VBa2O4 in I4/mmm (ε_biax = +3% in the (100) plane) was studied in optB86b-vdW+U, where its magnetization M equals 0.1 μB/atom.

Within WC, Fr2MoCuI6 in Fm-3m (at 0.5 GPa) (remark: not the ground state) is found to have a magnetization M of 0.3 μB/atom.

Co5Mn in P-62m was studied in optB88-vdW (remark: doubtful), where its magnetization M equals 0.5 μB/atom.

BiFeTiNaO6 in R3 was studied in LDA, where its magnetization M equals 0.4 μB/atom.

IrEuGe2 in R-3m was studied in PBEsol, where its magnetization M equals 1.7 μB/atom.

Zn3MnTe4 in P-42m (+1.6% (110) biaxial strain, out-of-plane dimension fixed) was studied in vdW-DF2, where its magnetization M equals 0.0 μB/atom.

L12 Ni3Au was studied in r²SCAN, where its magnetization M equals 0.5 μB/atom. Measurements on Ni0.75Au0.25 (alloy, Fm-3m) find a saturation moment per atom of 0.32 μB (quenched solid solution, from saturation magnetisation extrapolated to 0 K).

CrAu2O2 in P-3m1 (ε_biax = +0.5% in the (0001) plane) was studied in AM05 (remark: doubtful: the k-mesh, or the interpolation on it, may be too coarse), where its magnetization M equals 0.5 μB/atom.